Task: estimate the r²SCAN result for Cu(Zn)[0] in AuCu2Zn (P4/mmm) (32-atom cell, from the pure elements).
Answer: formation energy 0.3 eV

Task: estimate the r²SCAN result for Sc(i)[0] in Ba3Sc2WO9 (P-3m1) (30-atom cell, from the pure elements).
Answer: formation energy 3.5 eV